RPBE predicts that C bound to a monovacancy in Co [P6₃/mmc] (FM) (remark: not checked against measurements) has a log₁₀ c_v for 50% C trapping at 100 °C (c_v in vacancies per host atom) of -4.4, a log₁₀ c_v for 50% C trapping at 400 °C (c_v in vacancies per host atom) of -2.9 and a log₁₀ c_v for 50% C trapping at 800 °C (c_v in vacancies per host atom) of -2.2.